First-principles data

Crystal & Space group & Functional & Result & expt. \\
\hline
Na6YBi3 & Immm & HSE06 hybrid DFT & calculated E$_g$ (direct) 0.25 eV & - \\
As1 Br1 Ca2 & R$\bar{3}$m & G0W0 with spin-orbit coupling & calculated band-gap energy 2.7 eV & - \\
GeTe3I2 & P-3m1 & r2SCAN+D4 & m*$_{DOS}$,e 0.29 mₑ; minimum interband spacing to the next-higher band over near-edge electron states 0.33 eV; m*$_e$ along the lightest axis 0.14 mₑ; electron effective mass in the heaviest direction 1.69 mₑ; energy separation to the next conduction band at the CBM 0.44 eV; hole DOS mass 5.24 mₑ & - \\
NaCl-type ThN & - & r2SCAN+rVV10 & density 11.93 g cm⁻³; energy above the convex hull of competing phases -105 meV/atom; energy of cohesion 7.37 eV/atom; DOS at the Fermi level 0.50 per eV per atom & density 11.9 g/cm³, cohesive energy 1426 kJ/mol, or 7.39 eV per atom (heats of formation) \\